- AlHf4N4 in I4/m, at 4 GPa: r2SCAN change in volume -1.781 %